yttrium silver nitride (Y6Ag2N) in P21/c, No. 14 was studied in r2SCAN, where its G equals 29.5 GPa, its Young's modulus equals 76.7 GPa, its Poisson ratio equals 0.30, its mass per unit volume equals 5.63 g/cm³, its bulk modulus equals 63.7 GPa and its elastic anisotropy index Aᵁ equals 0.30.